Calculated properties

[TASK] regular O atom (as a self-trapping site) near the interface of SiO2 on the polar faces of 4H-SiC (model 3), 1.1 Å into the amorphous SiO2 from interface 1, the Si face (0001) of 4H-SiC against SiO2, site bonded to 2 Si (remark: one site in one model; shallow levels aren't counted): stable charge across the gap of 4H-SiC = 0.00 e